Simulation summary

* Mn3Cu4Ge2 (P-62m), (10-10) surface, 6.0 Å film: r2SCAN+rVV10 (remark: doubtful: it includes the strain energy of another functional's geometry) surface energy 1.53 J m-2
* BaMgAg, (001) film, about 9 Å thick (on the ordered crystal's own axes), with Eu for the outermost Ba: PBEsol calculated E_gap 0.00 eV
* PbBiO2Cl (110) surface (#63), 20.4 Å thick film: r2SCAN CBM depth below vacuum 2.92 eV
* W2TiSi2C5 (#160), silicon-site indium (InSi) (site 2 of 2), 1 out of 8: r2SCAN+SOC density of states within about 0.4 eV of the Fermi energy 0.342 states/eV per atom
* ScMnF5 (C2/c), Sb substituting for Mn, 1 in 4: LDA net spin magnetisation per cell 16 μ_B, maximum spin magnetic moment on a single atom 4.866 μ_B
* FeCo2Al3 (110) surface (#123), 6.0 Å thick film: PBEsol average nearest-neighbor distance ⟨d_NN⟩ 2.392 Å, distance between the top and bottom atomic planes of the slab 4.270 Å, minimum interatomic distance 2.333 Å
* NbNi2 (#139): MACE-MPA-0 (machine-learned potential) G_VRH 73.87 GPa, isotropic Young's modulus in the Voigt–Reuss–Hill (VRH) scheme 195.8 GPa, elastic stiffness constant C11 216.6 GPa, elastic stiffness constant C12 184.8 GPa, elastic stiffness constant C13 125.0 GPa, elastic stiffness constant C33 397.3 GPa
* MnFe2PtNi2 (#47), neutral platinum vacancy (VPt), 36-atom host supercell, chemical potentials taken from the elemental phases: r2SCAN ΔE_f 2.76 eV